Simulation summary

We ran r²SCAN on tetragonal Mg2Zr2Ag (#139) and found that its width of hyperbolic range is 0.00 eV and its mean interband ε2 from 800 to 2500 nm is 39. When orthorhombic CaNiAl4 (#51) is calculated with r²SCAN, the interband ε2 (3 eV) is 18 and the interband ε2 (5 eV) is 6.5.